Within Hartree-Fock+SOC, RhLiF<sub>4</sub> (Cmmm) (+2.4% [010] uniaxial strain) is found to have a theoretical smallest direct gap of 16.00 eV.